r2SCAN gives Sc5Ir4Ga [P4/mmm] an E_form of -1.03 eV/atom.
mBEEF predicts that rhombohedral Ca6CoNiMn2O12 [R32] (remark: not the ground state; doubtful: it includes the strain energy of another functional's geometry) has an E_form of -2.58 eV/atom.
optB86b-vdW predicts that monoclinic Ge2Bi2Se5 [Cm] (remark: doubtful: it includes the strain energy of another functional's geometry) has an E_form of -0.29 eV/atom.
PBEsol gives SrLaCu2Sb2 [P-3m1] an E_form of -0.76 eV/atom.
OFR2 predicts that monoclinic La4CoCl5 [C2/m] (remark: doubtful: it includes the strain energy of another functional's geometry) has an E_form of -1.82 eV/atom.
MACE-MPA-0 (machine-learned potential) gives tetragonal Fe2PdNi [I4/mmm] an E_form of -0.03 eV/atom.
HSE06 predicts that orthorhombic ordered PbS0.5Se0.5 [Fmmm] (remark: doubtful: it includes the strain energy of another functional's geometry) has an E_form of -0.58 eV/atom.
r2SCAN gives tetragonal RuRh4Al5 [P4/mmm] an E_form of -1.11 eV/atom.
PBEsol gives Ta2NbTe4 [Pm] an E_form of -0.39 eV/atom.
rVV10 predicts that trigonal ordered In0.5Ga0.5Se0.5Te0.5 [P3m1] (remark: doubtful: it relaxed to a cell whose proportions differ from the given one's by over 8%) has an E_form of -0.35 eV/atom.
r2SCAN+SOC gives monoclinic Pd3AuSn [C2/c] (remark: doubtful: it includes the strain energy of another functional's geometry) an E_form of -0.36 eV/atom.
r2SCAN+rVV10+SOC gives monoclinic GaAl2N3 [Cc] (remark: doubtful: it includes the strain energy of another functional's geometry) an E_form of -1.34 eV/atom.
r2SCAN predicts that hexagonal Mg3Y3Cu2Ga [P-62m] has an E_form of -0.30 eV/atom.
r2SCAN gives hexagonal Co12Ni3Pd [P-6m2] (remark: doubtful: it includes the strain energy of another functional's geometry) an E_form of 0.01 eV/atom.
PBEsol gives Pt2Ni5Ga2 [C2/m] an E_form of -0.29 eV/atom.
PET-OMat-S (machine-learned potential) gives orthorhombic CaMn2C2 [Fddd] an E_form of -0.18 eV/atom.
LDA gives cubic AuNiSb [F-43m] (remark: doubtful: it includes the strain energy of another functional's geometry) an E_form of -0.11 eV/atom.
PBEsol predicts that monoclinic PtTe5 [P2/m] has an E_form of -0.18 eV/atom.
HSE06 predicts that tetragonal TiNb2Ga4 [I4/mmm] (remark: doubtful: it includes the strain energy of another functional's geometry) has an E_form of -0.39 eV/atom.
BLYP predicts that rhombohedral ordered GeS0.2Se0.6Te0.2 [R3m] (remark: doubtful: it includes the strain energy of another functional's geometry) has an E_form of -0.14 eV/atom.
PBEsol predicts that monoclinic MnCoFe4Pt2Pd2Ni2 [Pm] has an E_form of 0.01 eV/atom.
PET-OMat-S+D3(BJ) (machine-learned potential) predicts that monoclinic Na2ScSbSe4 [P2/m] has an E_form of -1.15 eV/atom.
PET-MAD-S 1.6 (machine-learned potential) predicts that PtSbAs [P213] has an E_form of -0.54 eV/atom.
MS-PBEl predicts that rhombohedral Mo2Si5C7 [R3m] (remark: doubtful: it includes the strain energy of another functional's geometry) has an E_form of 0.04 eV/atom.